First-principles data

thorite (thorium silicate) by r2SCAN+D3(BJ) → calculated band gap E_g 5.64 eV
Ge2BiSb3Te8 [Cm], two-dimensional crystal, 2-layer by r2SCAN+rVV10 (remark: doubtful) → E_vac − E_CBM 4.16 eV
SnSi3 (11-20) surface [P3m1], d_slab = 8.0 Å, hydrogen termination by LAK (remark: doubtful: it includes the strain energy of another functional's geometry) → surface energy referenced to the bulk and molecular H2 -0.029 J/m2
MoSnS2Se2 [Pm], two-dimensional crystal, 2-layer by r2SCAN+rVV10 → N(E) within ~0.2 eV of E_F 0.291 states/eV per atom
η-Sn4Au (001) surface [Ccce], 6.7 Å thin film by LDA → N(E) within ~0.2 eV of E_F 0.561 states/eV per atom
CdMgS2 (11-20) surface [P3m1], 8.2 Å thin film by PBE+D3(BJ) (remark: doubtful: it includes the strain energy of another functional's geometry) → E_surf 0.60 J/m2
MoW6Ta [P2/m], neutral Mo-on-Ta antisite, periodic cell with 32 atoms by PBE → N(E) within ~0.4 eV of E_F 0.443 states/eV per atom
HfO2 (hafnium oxide) [P42/nmc], (100) facet, 3.6 Å thin film by PBEsol → E_surf 1.05 J/m2
Zn2CdMg2O5 [Cm] by r²SCAN → a-axis lattice constant 5.677 angstrom, b-axis lattice constant 3.277 angstrom, c lattice constant 13.73 angstrom
SbSI (antimony sulfoiodide) [Pnma] by PBE+D3 → ΔE_f -0.49 eV atom⁻¹ [experimental value: SbSI (phase not stated): formation enthalpy -25.4 kcal/mol (vapour pressure measurement)]
GaInSb2 (11-20) surface [P3m1], 4.5 Å thin film by HSE03 → IP 5.35 eV
TaW [Cmmm], (010) surface, 6.9 Å film by PBE (remark: doubtful: it includes the strain energy of another functional's geometry) → E_surf 2.85 J/m2
ThPdSn [F-43m] by r²SCAN → mean atomic volume 26.0 Å³/atom
In2SeS [R3m], sheet, 1 layer by HSE06@PBE → calculated band gap E_g 2.45 eV
gamma-stannous fluoride (001) surface, 10.2 Å thin film by LDA → calculated minimum direct band gap 2.806 eV
Ga6As3PN2 [P1] by r2SCAN+rVV10 (remark: doubtful) → directionally averaged hole effective mass (harmonic mean) 0.468 m₀